DFT-HSE06 run on Ru3Ni (Cmmm), on the lattice of Fe3Ni finished: density of states within about 0.2 eV of the Fermi energy = 0.927 states/eV per atom, average electron speed at the Fermi level = 4.313 10⁵ m/s
DFT-PBEsol run on Ni3Te4 (C2/m), on the lattice of Sn3Te4 finished: density of states within about 0.2 eV of the Fermi energy = 0.751 states/eV per atom
SOGGA run on Ir4AgCu (Amm2) finished: density of states within about 0.2 eV of the Fermi energy = 1.248 states/eV per atom
vdW-DF3-opt1 run on Au5NiP (P4/mmm, tetragonal) finished: density of states within about 0.2 eV of the Fermi energy = 0.590 states/eV per atom
HSE12s run on Sc3CoGa3Ge2 (P-62m, hexagonal), under uniaxial strain of -1.5% in the [1-100] direction finished: density of states within about 0.2 eV of the Fermi energy = 0.204 states/eV per atom, strain energy = 2.071 meV per atom, uniaxial normal stress (compression negative) = -2.624 GPa
r2SCAN+SOC run on YGaSnSi (P4/mmm), on the lattice of YGaSiGe finished: density of states within about 0.2 eV of the Fermi energy = 0.410 states/eV per atom
DFT-r2SCAN run on Lu2Mo2C3 (C2/m, monoclinic), under biaxial strain of +1.5% in the (001) plane, other dimensions fixed finished: density of states within about 0.2 eV of the Fermi energy = 0.312 states/eV per atom, strain energy = 7.856 meV per atom, average in-plane stress (σ_xx + σ_yy)/2 (tensile > 0) = 6.182 GPa
DFT-r2SCAN run on MgSc4InC2 (P-6m2, hexagonal) finished: density of states within about 0.2 eV of the Fermi energy = 0.595 states/eV per atom
DFT-PBEsol run on Zr4N2SbS (P-6m2, hexagonal) finished: density of states within about 0.2 eV of the Fermi energy = 0.398 states/eV per atom, Voigt–Reuss–Hill shear modulus = 88.68 GPa, Hill-averaged Young's modulus = 227.1 GPa, C11 = 254.6 GPa, C12 = 112.7 GPa, C13 = 133.9 GPa
DFT-PBEsol run on Nb4ZnAlC2 (P-6m2) finished: density of states within about 0.2 eV of the Fermi energy = 0.448 states/eV per atom
DFT (LDA) run on Co3Ni5 (P4/mmm, tetragonal), in the unit cell of Co3Cu5 finished: density of states within about 0.2 eV of the Fermi energy = 1.042 states/eV per atom, spin polarization near the Fermi level = -69.22 %, maximum atom-resolved spin moment = 1.705 μ_B, orbital part of the moment on the most strongly magnetic element = 0.061 μ_B
DFT-r2SCAN run on La3Mg4Y (P4/mmm) (remark: doubtful) finished: density of states within about 0.2 eV of the Fermi energy = 1.068 states/eV per atom
DFT-r2SCAN run on TiW2NiSi4 (Pm), -1.2% uniaxial strain along [010] finished: density of states within about 0.2 eV of the Fermi energy = 0.605 states/eV per atom
DFT-PBEsol run on InAl4NAs4 (R3m), on the lattice of InAl4NP4 finished: density of states within about 0.2 eV of the Fermi energy = 0.092 states/eV per atom
DFT-PBEsol run on delta′-Ti2N (I41/amd, tetragonal), +1.5% (110) biaxial strain finished: density of states within about 0.2 eV of the Fermi energy = 0.410 states/eV per atom, strain energy = 4.908 meV per atom, average in-plane stress (σ_xx + σ_yy)/2 (tensile > 0) = 4.346 GPa
DFT-r2SCAN run on V7Cu (I4/mmm, tetragonal) finished: density of states within about 0.2 eV of the Fermi energy = 1.136 states/eV per atom